{"compound": "non-crystalline HfO2 with 6.7 surface OH groups per square nanometer", "system": "reaction O-H* + MoO2Cl2 → O-MoOCl2(OH)*, 1.19 nm² of surface per supercell", "method": "HSE06-D3(BJ)//r2SCAN+rVV10", "remark": "r2SCAN+rVV10 missed its lab check on barriers; a higher saddle may lie on the way; one patch of a glass that a learned potential made", "activation barrier relative to the adsorbed state [eV]": 0.27, "transition-state energy referenced to the reactants at infinite separation [eV]": -1.61}
{"compound": "B/Ru(10-11) adlayer system with atomic B", "system": "slab area 0.93 × 10⁻¹⁴ cm² per cell", "method": "r2SCAN+rVV10//rev-vdW-DF2", "mean reaction energy per adsorbate for forming the adlayer from BH3(g) and H2(g), at 22.7 nm⁻² [eV]": -1.47, "mean reaction energy per adsorbate for forming the adlayer from BH3(g) and H2(g), at 23.8 nm⁻² [eV]": -1.46}